First-principles data

* Mg$_{3}$Sc$_{3}$CuGe$_{2}$ (10$\bar{1}$0) surface (No. 189), thickness t = 12.1 Å: PET-OMAD-S (machine-learned potential) specific surface energy 1.29 J/m^2
* PtPd6Au2 (C2/m), (100) surface, 8.3 Å film: SCAN+rVV10 (remark: doubtful: it includes the strain energy of another functional's geometry) specific surface energy 1.96 J/m^2
* Mg$_{2}$CdTe$_{3}$ (010) surface (No. 9), thickness t = 6.8 Å: DFT (PBEsol) specific surface energy 0.34 J/m^2
* MnAgZn (P4/nmm), (110) surface, 5.9 Å film: optPBE-vdW (remark: doubtful: it includes the strain energy of another functional's geometry) specific surface energy 1.42 J/m^2
* ordered Hf$_{0.5}$Ti$_{0.5}$Ni (010) surface (No. 11), thickness t = 9.9 Å: MACE-MPA-0 (machine-learned potential) specific surface energy 1.90 J/m^2
* ordered Zr$_{0.5}$Ti$_{0.5}$AsTe (100) surface (No. 44), thickness t = 3.6 Å: r2SCAN meta-GGA (remark: doubtful: it includes the strain energy of another functional's geometry) specific surface energy 0.65 J/m^2
* PrMn$_{2}$Ge$_{2}$ (100) surface (No. 139), thickness t = 3.9 Å: r2SCAN meta-GGA (remark: doubtful) specific surface energy 1.31 J/m^2
* Li2O (P42/mnm), (110) surface, 12.1 Å film: DFT-LDA (remark: doubtful: it includes the strain energy of another functional's geometry) specific surface energy 0.80 J/m^2
* pyrite PdN$_{2}$ (001) surface, thickness t = 4.8 Å: DFT (PBEsol) (remark: doubtful: the cells may differ in a second way, such as a distortion that only some of them made, so their differences needn't come from the stated change) specific surface energy -0.19 J/m^2
* MnCo$_{3}$Al$_{4}$ (110) surface (No. 123), thickness t = 8.0 Å: WC (remark: doubtful: it includes the strain energy of another functional's geometry) specific surface energy 2.42 J/m^2
* W$_{4}$Rh$_{5}$Zn (110) surface (No. 123), thickness t = 3.9 Å: HSE06 hybrid DFT (remark: doubtful: it includes the strain energy of another functional's geometry) specific surface energy 2.89 J/m^2
* Ca$_{2}$GaAl$_{2}$ (010) surface (No. 12), thickness t = 8.9 Å: DFT (PBEsol) specific surface energy 0.95 J/m^2